formula & space group & system & functional & result \\
\hline
orthorhombic HoGaAl & Cmcm, no. 63 & NM calculation & DFT-r2SCAN & density 7.18 g/cm^3; D(E$_{F}$) 0.418 per eV per atom \\
orthorhombic MoCu$_{3}$ & Pbcm, no. 57 & - & DFT-r2SCAN & magnetic moment per atom 0.00 μ_B/atom \\
KV4S8 & P-6m2 & double counting: fixed, bands: pbesol, kelvin: 600 & PBEsol+DMFT at 600 K with a fixed double counting, paramagnetic & DMFT-calculated electronic gap of the paramagnet 0.0 eV; m*/m$_{band}$ (DMFT) 1.59; Sommerfeld parameter γ per f.u. in dynamical mean-field theory (DMFT) 41.6 mJ/(mol K²); largest persistent on-site moment along one axis in the paramagnetic DMFT solution 0.56 Bohr magnetons; largest DMFT instantaneous on-site magnetic moment (z component) 1.85 Bohr magnetons \\
trigonal In$_{7}$Si$_{2}$ & P$\bar{3}$m1, no. 164 & - & DFT-r2SCAN & density 6.16 g/cm^3; cohesive energy 2.90 eV per atom; D(E$_{F}$) 0.31 per eV per atom \\